r2SCAN meta-GGA run on Zr2TiO3 (P-6) finished: average volume per atom = 12.0 Å^3/atom
QSGW with the vertex run on GeSiB5 (C2) finished: Eg (QSGW with vertex corrections) = 2.23 eV, minimum vertical gap Eg,dir at the vertex-corrected QSGW level = 2.89 eV